DFT results

hybrid DFT (HSE06) gives monoclinic PdPS in C2/c, monoclinic a theoretical bandgap energy of 1.85 eV. In experiments on PdPS (Pbcn), the band gap is 1.4 eV (single crystal, 300 to 450 K, thermal gap, twice the activation energy, resistivity vs temperature).
r2SCAN+rVV10 gives cubic Pb₃Sn in Pm3̄m, cubic a theoretical bandgap energy of 0.00 eV.
hybrid DFT (HSE06) gives In2SiSe3 in P-1 a theoretical bandgap energy of 0.88 eV.
hybrid DFT (HSE06) gives rhombohedral TlCuSb₂Se₄ in R3m, rhombohedral a theoretical bandgap energy of 0.61 eV.